Computed values

formula  space group  system  method  result
TiZr2O6  P-3m1  -  GGA-PBE  calculated E_gap 1.89 eV
In2GaAlO6  Cm  -2% biaxial strain in the (001) plane  GGA-PBEsol  atomic volume 11.4 A^3/atom